First-principles data

With r2SCAN+rVV10, we obtain for an As-for-S substitution (site 2 of 4) in trigonal Mo3 S4 Se4 Sn1 in P3m1 (1 in 12) a substitution energy of 1.58 eV.
Calculations on Mn substituting for Cu in Ti4CuGaN2 in P-6m2 (1 in 4) with GAM yield a substitution energy of -0.29 eV.
With PBEsol, we obtain for W substituting for Ag in AgAlO2 in P63/mmc (1 in 8) a substitution energy of 2.79 eV.
Calculations on a Mg-for-Ba substitution (20-fold site) in orthorhombic dibarium silicate in Pnma (1 in 8) with MACE-MPA-0 (machine-learned potential) yield a substitution energy of 1.97 eV.